First-principles data

Task: estimate the r²SCAN result for Cu2HgSiS4 [Pmn21].
Answer: density 5.24 g/cm³, energy above competing phases -1 meV/atom and cohesive energy 3.58 eV/atom
When it is measured, the density is 5.2271 g/cm³ (orthorhombic, X-ray density).